compound  symmetry  case  functional  remark  result  measured
CoMn2Sn  F-43m  Cr substituting for Mn (next to 4 Mn and 4 Sn), 1 in 16  DFT-PBEsol  doubtful: a reported test of magnetic order or of stability may not show what is said of it  total spin magnetic moment of the cell 22.86 Bohr magnetons  -
(010) Rh3ScY2 surface  Cmmm  14.1 Å film  DFT-r2SCAN  -  surface formation energy 1.28 J/m2  -
Sr5CaHfO8  Immm  -  DFT-PBEsol  -  average ε∞ 3.668; isotropically averaged refractive index n(λ → ∞) 1.915  -
F4Zr  -  neutral Zr-site vacancy in a sheet, 40-atom cell  DFT (LDA)  doubtful  work function φ 9.78 eV  -
(110) Sc3Y2 surface  I4/mmm  7.1 Å film  PET-OMAD-S (machine-learned potential)  -  surface formation energy 0.98 J/m2  -
S3TeZn4  R3m  neutral Zn-site vacancy (site 4 of 4), 32-atom cell  DFT-PBEsol  doubtful  total spin magnetic moment of the cell 0.220 Bohr magnetons; largest local magnetic moment (spin contribution) 0.056 Bohr magnetons  -
GaAl4N5  I4/m  (110) surface, 4.6 Å film  DFT-r2SCAN  -  theoretical min. direct gap 2.271 eV  -
SrScSn  P4/nmm  -  WC  -  DOS within ~0.2 eV of EF 1.461 states/eV per atom  -
Zr5CN4  Immm  -  DFT-r2SCAN  -  formation energy from the elements -1.80 eV atom⁻¹  -
IrCo8  I4/mmm  (001) surface, 7.0 Å film  DFT-HSE06  doubtful: the cells may be in different spin or electronic states, so their differences needn't come from the stated change  DOS within ~0.2 eV of EF 0.243 states/eV per atom; spin polarization around the Fermi energy -7.51 %; largest local magnetic moment (spin contribution) 2.204 Bohr magnetons  -
rutile GeO2  -  Pb substituting for Ge, 12.5% Pb  DFT-HSE06  -  theoretical largest energy gap near the Fermi level 3.026 eV; theoretical energy gap between occupied and unoccupied states 3.026 eV  undoped GeO2 (rutile, P42/mnm): band gap 4.68 eV
MgNi4Ga3  R-3m  (10-10) surface, 4.7 Å film  DFT-r2SCAN  doubtful: the cells may differ in a second way, such as a distortion that only some of them made, so their differences needn't come from the stated change  work function φ 3.89 eV  -
Br2ClCr  C2/m  2D sheet, 2 layers  r2SCAN+rVV10  -  cleavage energy Ecl 0.21 J/m2  -
(100) Ge2Nb3 surface  P4/mbm  6.8 Å film  DFT-PBEsol  -  work function φ 4.35 eV  -
Hg2Mg3SSe5Zn  Cm  -  HSE12  doubtful: it includes the strain energy of another functional's geometry  ΔH_mix relative to Hg2Zn4SSe5 (Cm) and Hg2Mg4SSe5 (Cm) 2.592 meV/atom  -
B3N2P  I-4m2  -  DFT-PBEsol  -  shear modulus (VRH average) 252.4 GPa; Young's modulus (Voigt–Reuss–Hill average) 579.5 GPa; single-crystal elastic constant C11 612.1 GPa; single-crystal elastic constant C12 52.30 GPa; single-crystal elastic constant C13 143.4 GPa  -
Y3InO  P63/mmc  neutral H interstitial, 30-atom cell  DFT (LDA)  -  DOS within ~0.4 eV of EF 0.755 states/eV per atom  -
Sc2MnRh3  Cmmm  (010) surface, 19.7 Å film  DFT-PBEsol  -  mean nearest-neighbour (NN) spacing 2.641 Å; slab thickness between the outermost nuclei 17.57 Å; shortest nearest-neighbor distance 2.531 Å  -
Au5Sn  R32  -  DFT-PBEsol  -  DOS within ~0.2 eV of EF 0.272 states/eV per atom  -
Bi4S3Te3  Pmn21  -  r2SCAN+D3(BJ)  -  cell volume per atom 31.4 Å^3/atom  -
Pt2ScSn  P63/mmc  neutral Sc self-interstitial, 32-atom cell, from the pure elements  DFT-PBEsol  doubtful  formation energy -0.35 eV  -
Mg2NiO3  P-3m1  neutral O-site vacancy (next to 3 Mg and 3 Ni), 54-atom cell  PBEsol+U  doubtful  theoretical largest energy gap near the Fermi level 0.901 eV  -
Cd2SSe5Zn4  Cm  -  Stillinger-Weber (force field)  -  Debye temperature ΘD from the average sound velocity 283.8 K  -
AgAlO2  P63/mmc  V substituting for Ag, 1 in 8  DFT-r2SCAN  -  lattice parameter a 2.880 Å; c-axis lattice parameter 12.25 Å; average distance from the dopant site to its 2 nearest neighbors 2.016 Å; relative change in volume per atom -0.098 %  -